## Mg<sub>2</sub>ScZn<sub>9</sub> (space group C2/m), neutral antisite Sc on the Mg sublattice, periodic cell with 36 atoms
r2SCAN meta-GGA results
D(E) averaged from about 0.4 eV below to about 0.4 eV above E<sub>F</sub>: 0.319 states/eV per atom

## ZrTi<sub>2</sub>V<sub>2</sub>N<sub>5</sub> (space group R-3m), N-site S (next to 6 V), sublattice concentration 1/20
MACE-MPA-0 (machine-learned potential) results
ΔE<sub>sub</sub>: 0.72 eV

## Ta<sub>3</sub>W (space group R-3m), neutral vacant Ta site, periodic cell with 32 atoms
HSE06 hybrid DFT results
D(E) averaged from about 0.4 eV below to about 0.4 eV above E<sub>F</sub>: 0.825 states/eV per atom

## Mg3RhAl3Si2 (space group P-62m), (10-10) surface, 17.4 Å film
r²SCAN+SOC results
remark: doubtful: it includes the strain energy of another functional's geometry
specific surface energy: 1.01 J/m^2

## α-nickel(II) molybdate, Mo-site Re (site 2 of 2), sublattice concentration 1/4
r2SCAN meta-GGA results
unit cell dimension a: 9.510 angstrom
unit-cell parameter b: 8.729 angstrom
lattice parameter c: 7.689 angstrom
average distance from the dopant site to its 4 nearest neighbors: 1.824 angstrom
atomic volume change ΔΩ/Ω<sub>0</sub>: -0.141 %

## OsTlO<sub>3</sub> (space group R-3)
DFT (PBEsol) results
volume: 16.3 Å³/atom

## In<sub>2</sub>AlAsSb<sub>2</sub> (100) surface (space group I-4m2), slab thickness = 6.6 Å
DFT (PBEsol) results
specific surface energy: 0.56 J/m^2

## Al3BAs3P (space group Cm)
GFN1-xTB (tight binding) results
volume: 19.1 Å³/atom

## LaNi4B (space group P-31m), Al substituting for B, 1 in 6
r²SCAN+SOC results
D(E) averaged from about 0.4 eV below to about 0.4 eV above E<sub>F</sub>: 0.580 states/eV per atom

## V<sub>7</sub>W<sub>2</sub>Mo<sub>2</sub> (001) surface (space group C2/m), slab thickness = 5.7 Å
optPBE-vdW results
calculated bandgap energy: 0.00 eV

## Mg<sub>3</sub>Pt<sub>12</sub>Ge (space group P4/mmm), Mg-site Cd (site 1 of 2), sublattice concentration 1/6
SG4 results
D(E) averaged from about 0.4 eV below to about 0.4 eV above E<sub>F</sub>: 0.703 states/eV per atom

## Ti<sub>6</sub>PtSn (space group Pm-3), neutral vacant Pt site, periodic cell with 32 atoms
rev-vdW-DF2 results
D(E) averaged from about 0.4 eV below to about 0.4 eV above E<sub>F</sub>: 1.278 states/eV per atom

## TaPt2Ni (space group Pmmn), (100) surface, 6.6 Å film
PET-OMat-S (machine-learned potential) results
specific surface energy: 2.05 J/m^2

## In3Ga3AsSb5 (space group Cm), neutral As-on-Ga antisite (next to 1 As and 3 Sb), 36-atom cell
v2-sregTM results
D(E) averaged from about 0.4 eV below to about 0.4 eV above E<sub>F</sub>: 0.103 states/eV per atom

## Ta<sub>2</sub>W<sub>2</sub>SSe<sub>7</sub> (space group P3m1)
MS-B86bl results
D(E) averaged from about 0.4 eV below to about 0.4 eV above E<sub>F</sub>: 0.354 states/eV per atom

## Ca2Pd4InSn (space group P-3m1), (10-10) surface, 7.9 Å film
rMS-RPBEl results
remark: doubtful
D(E) averaged from about 0.2 eV below to about 0.2 eV above E<sub>F</sub>: 0.477 states/eV per atom